formula	theory	remark	result
amorphous (HfO2)0.838(ZrO2)0.115(Al2O3)0.047	r2SCAN with HSE06's shift	a learned potential made the glass	theoretical optical gap E_opt from Tauc extrapolation 5.411 eV; RI at 633 nm 2.072
amorphous (HfO2)0.83(Y2O3)0.17	r2SCAN with HSE06's shift	a learned potential made the glass	theoretical optical gap E_opt from Tauc extrapolation 5.371 eV; RI at 633 nm 2.074
amorphous Ge39Se50S11	r2SCAN with HSE06's shift	a learned potential made the glass; this method failed a lab check: Tauc gap, between like materials	theoretical optical gap E_opt from Tauc extrapolation 1.504 eV
amorphous Ge36As27P7Te30	r2SCAN with HSE06's shift	a learned potential made the glass; this method failed a lab check: Tauc gap, between like materials	theoretical optical gap E_opt from Tauc extrapolation 0.553 eV
amorphous (SiO2)0.836(Al2O3)0.058(BaO)0.106	r2SCAN with HSE06's shift	a learned potential made the glass	theoretical optical gap E_opt from Tauc extrapolation 6.866 eV; RI at 633 nm 1.513
amorphous (Al2O3)0.509(B2O3)0.343(ZrO2)0.148	r2SCAN with HSE06's shift	a learned potential made the glass	theoretical optical gap E_opt from Tauc extrapolation 5.930 eV; RI at 633 nm 1.676
amorphous Nb82Ti11La7 oxide	r2SCAN with HSE06's shift	a learned potential made the glass	theoretical optical gap E_opt from Tauc extrapolation 4.155 eV
amorphous (ZrO2)0.75(Ta2O5)0.25	r2SCAN with HSE06's shift	a learned potential made the glass	theoretical optical gap E_opt from Tauc extrapolation 4.789 eV; RI at 633 nm 2.186